According to r²SCAN, a Zn atom (bonded to 4 O; 3.97 Å from the defect) at interstitial H (charge -1; as a hydroxyl; nearest metals Ga at 2.5 Å, Zn at 2.5 Å, Ga at 2.9 Å, Zn at 2.9 Å and Zn at 3.2 Å) in low-density amorphous structure of InGaZnO4 at 4.75 grams per cubic centimetre (remark: such values missed their lab check; a learned potential made the glass; metals trap two of the electrons, and in HSE06 such forms are almost never as stable as charge +1; includes a lasting rearrangement of the glass) has a C_Q (e²qQ/h) of ⁶⁷Zn of 23.6 MHz and a quadrupole asymmetry parameter η of 0.32.
At the r²SCAN level, a Zn atom (bonded to 4 O; 3.97 Å from the defect) at an O vacancy holding two H (charge +2; as one H on metal and a hydroxyl; the missing O was bonded to 2 In and 2 Zn; nearest metals Zn at 1.9 Å, In at 2.0 Å, In at 2.3 Å, Zn at 3.0 Å and Zn at 3.5 Å) in amorphous In-Zn oxide (In:Zn = 1:2) (remark: such values missed their lab check; a learned potential made the glass) shows a C_Q (e²qQ/h) of ⁶⁷Zn of 16.1 MHz and a quadrupole asymmetry parameter η of 0.62.
According to r²SCAN, a Zn atom (with a share of the trapped electrons; neighbours O at 1.90, 1.93 and 2.05 Å; nearest metal In at 2.64 Å; 4.1 Å from the defect) at interstitial H (charge -1; as a hydroxyl; nearest metals Zn at 2.1 Å, In at 2.4 Å, Zn at 2.5 Å, Zn at 2.6 Å and Zn at 2.9 Å) in amorphous indium gallium zinc oxide with an atomic ratio of In:Ga:Zn = 5:1:6 (remark: such values missed their lab check; a learned potential made the glass; the structure isn't a minimum in HSE06; it may ionize in a larger cell; metals trap two of the electrons, and in HSE06 such forms are almost never as stable as charge +1; includes a lasting rearrangement of the glass) has a C_Q (e²qQ/h) of ⁶⁷Zn of -20.8 MHz and a quadrupole asymmetry parameter η of 0.67.
At the r²SCAN level, a Zn atom (bonded to 4 O; 3.84 Å from the defect) at an O vacancy holding one H (charge -1; as H on metal; the missing O was bonded to 1 In and 2 Ga; nearest metals Ga at 1.5 Å, In at 1.6 Å, Ga at 2.3 Å, Ga at 3.3 Å and Zn at 3.6 Å) in amorphous indium gallium zinc oxide with an atomic ratio of In:Ga:Zn = 1:4:1 (remark: such values missed their lab check; a learned potential made the glass; metals trap two of the electrons, and in HSE06 such forms are almost never as stable as charge +1) shows a C_Q (e²qQ/h) of ⁶⁷Zn of 29.3 MHz and a quadrupole asymmetry parameter η of 0.73.
At the r²SCAN level, a Zn atom (bonded to 4 O; 3.42 Å from the defect) at interstitial H (charge -1; as a hydroxyl; nearest metals Zn at 2.3 Å, Zn at 2.4 Å, Zn at 2.5 Å, Zn at 2.7 Å and Zn at 2.9 Å) in amorphous indium-zinc oxide (1:3 In:Zn) (remark: such values missed their lab check; a learned potential made the glass; it may ionize in a larger cell; metals trap two of the electrons, and in HSE06 such forms are almost never as stable as charge +1; includes a lasting rearrangement of the glass) shows a C_Q (e²qQ/h) of ⁶⁷Zn of 35.2 MHz and a quadrupole asymmetry parameter η of 0.63.
According to HSE06 on r2SCAN geometries, a Zn atom (bonded to 3 O; to 4 O without the defect; 1.67 Å from the defect) at an O vacancy (charge 0; the missing O was bonded to 1 In, 1 Ga and 1 Zn; nearest metals Zn at 1.7 Å, In at 1.8 Å, Ga at 2.4 Å, Zn at 2.9 Å and In at 3.2 Å) in amorphous indium gallium zinc oxide with an atomic ratio of In:Ga:Zn = 2:1:2 (remark: such values missed their lab check; a learned potential made the glass) has a C_Q (e²qQ/h) of ⁶⁷Zn of -13.9 MHz.
At the LAK on r2SCAN geometries level, a Zn atom (bonded to 4 O at 1.92 to 2.08 Å) in amorphous gallium-zinc oxide (1:2 Ga:Zn) (pristine, quenched model 1) (remark: such values missed their lab check; a learned potential made the glass) shows a C_Q (e²qQ/h) of ⁶⁷Zn of 23.2 MHz.
At the HSE06 on r2SCAN geometries level, a Zn atom (bonded to 4 O; 2.93 Å from the defect) at an O vacancy holding two H (charge 0; as two H on metals; the missing O was bonded to 1 In and 3 Zn; nearest metals Zn at 2.0 Å, Zn at 2.1 Å, In at 2.4 Å, Zn at 2.6 Å and Zn at 2.6 Å) in amorphous In-Zn oxide (In:Zn = 1:5) (remark: such values missed their lab check; a learned potential made the glass) shows a C_Q (e²qQ/h) of ⁶⁷Zn of 16.9 MHz.
According to r²SCAN, a Zn atom (bonded to 4 O at 1.93 to 2.09 Å) in amorphous indium gallium zinc oxide with an atomic ratio of In:Ga:Zn = 1:3:6 (pristine, quenched model 1) (remark: such values missed their lab check; a learned potential made the glass) has a C_Q (e²qQ/h) of ⁶⁷Zn of 19.9 MHz and a quadrupole asymmetry parameter η of 0.83.
According to LAK on r2SCAN geometries, a Zn atom (bonded to 4 O at 1.86 to 2.12 Å) in amorphous indium gallium zinc oxide with an atomic ratio of In:Ga:Zn = 1:1:4 (pristine, quenched model 2) (remark: such values missed their lab check; a learned potential made the glass) has a C_Q (e²qQ/h) of ⁶⁷Zn of 34.7 MHz.
At the LAK on r2SCAN geometries level, a Zn atom (bonded to 4 O; 3.39 Å from the defect) at interstitial H (charge -1; as H on metal; nearest metals Zn at 1.7 Å, In at 2.0 Å, Zn at 2.5 Å, Ga at 3.1 Å and Zn at 3.1 Å) in amorphous indium gallium zinc oxide with an atomic ratio of In:Ga:Zn = 1:1:2 (remark: such values missed their lab check; a learned potential made the glass; usually not the lowest form at this charge) shows a C_Q (e²qQ/h) of ⁶⁷Zn of 30.3 MHz.
At the LAK on r2SCAN geometries level, a Zn atom (bonded to 4 O; 2.39 Å from the defect) at interstitial H (charge -1; as a hydroxyl; nearest metals Zn at 2.4 Å, Zn at 2.4 Å, Zn at 2.6 Å, Zn at 2.6 Å and Zn at 2.7 Å) in amorphous gallium-zinc oxide (1:5 Ga:Zn) (remark: such values missed their lab check; a learned potential made the glass; metals trap two of the electrons, and in HSE06 such forms are almost never as stable as charge +1; includes a lasting rearrangement of the glass) shows a C_Q (e²qQ/h) of ⁶⁷Zn of -14.6 MHz.
At the LAK on r2SCAN geometries level, a Zn atom (bonded to 5 O; 3.85 Å from the defect) at an O vacancy holding one H (charge +1; as H on metal; the missing O was bonded to 1 In and 3 Zn; nearest metals Zn at 1.9 Å, In at 1.9 Å, Zn at 2.1 Å, Zn at 2.6 Å and Zn at 3.3 Å) in amorphous indium-zinc oxide (1:1 In:Zn) (remark: such values missed their lab check; a learned potential made the glass) shows a C_Q (e²qQ/h) of ⁶⁷Zn of -18.6 MHz.
According to r²SCAN, a Zn atom (bonded to 4 O; 3.64 Å from the defect) at an O vacancy (charge +2; the missing O was bonded to 1 In and 2 Zn; nearest metals Zn at 2.2 Å, Zn at 2.3 Å, In at 2.4 Å, Zn at 3.1 Å and In at 3.1 Å) in amorphous indium gallium zinc oxide with an atomic ratio of In:Ga:Zn = 2:1:3 (remark: such values missed their lab check; a learned potential made the glass) has a C_Q (e²qQ/h) of ⁶⁷Zn of 20.0 MHz and a quadrupole asymmetry parameter η of 0.81.
At the HSE06 on r2SCAN geometries level, a Zn atom (bonded to 4 O; 3.59 Å from the defect) at an O vacancy holding one H (charge -1; as H on metal; the missing O was bonded to 4 In; nearest metals Ga at 1.7 Å, In at 1.7 Å, In at 1.8 Å, In at 3.2 Å and Zn at 3.6 Å) in amorphous indium gallium zinc oxide with an atomic ratio of In:Ga:Zn = 4:1:1 (remark: such values missed their lab check; a learned potential made the glass; it may ionize in a larger cell; metals trap two of the electrons, and in HSE06 such forms are almost never as stable as charge +1) shows a C_Q (e²qQ/h) of ⁶⁷Zn of -37.5 MHz.
According to HSE06 on r2SCAN geometries, a Zn atom (bonded to 4 O; 3.80 Å from the defect) at interstitial H (charge -1; as H on metal; nearest metals Zn at 1.7 Å, In at 2.0 Å, Ga at 2.7 Å, In at 3.2 Å and In at 3.3 Å) in amorphous indium gallium zinc oxide with an atomic ratio of In:Ga:Zn = 2:1:1 (remark: such values missed their lab check; a learned potential made the glass; usually not the lowest form at this charge) has a C_Q (e²qQ/h) of ⁶⁷Zn of 17.5 MHz.
At the HSE06 on r2SCAN geometries level, a Zn atom (bonded to 4 O at 1.94 to 2.04 Å) in amorphous indium gallium zinc oxide with an atomic ratio of In:Ga:Zn = 1:3:2 (pristine, quenched model 2) (remark: such values missed their lab check; a learned potential made the glass) shows a C_Q (e²qQ/h) of ⁶⁷Zn of 16.1 MHz.
At the HSE06 on r2SCAN geometries level, a Zn atom (bonded to 4 O at 1.86 to 2.05 Å) in amorphous indium-zinc oxide (5:1 In:Zn) (pristine, quenched model 2) (remark: such values missed their lab check; a learned potential made the glass) shows a C_Q (e²qQ/h) of ⁶⁷Zn of 29.4 MHz.